Computed values

Within r²SCAN, LaCu4Fe3O12 in Im-3 is found to have a total magnetic moment per atom of 0.36 μB per atom.